HSE06 (relaxed in HSE06) predicts that the nitrogen-on-oxygen substitutional defect in InGaZnO4 (amorphous) (original O-site coordination: 1 Ga + 3 In at 2.02, 2.11, 2.16 and 2.29 Å, respectively) (remark: a learned potential made the glass; not checked against measurements, and a related check on crystals missed; one site in one model) has a reaction energy of filling the O vacancy (negative if favourable) (from ½N2, charge 0 when empty and -1 when filled, Fermi level at the conduction band minimum) of 0.27 eV and a reaction energy of filling the O vacancy (negative if favourable) (from ½N2, charge +2 when empty and -1 when filled, Fermi level at the conduction band minimum) of 0.83 eV.